Computed values

Compound & Space group & Theory & Worst-axis ρ0λ [×10⁻¹⁶ Ω m²] \\
\hline
GaMnSc & P63/mmc & r²SCAN & 30.8 \\
GePtTe & Pmn21 & r²SCAN & 94.0 \\
Sc6PSe3S2 & C2/m & r²SCAN & 34.8 \\
InScY6 & P4/mmm & r²SCAN & 43.0 \\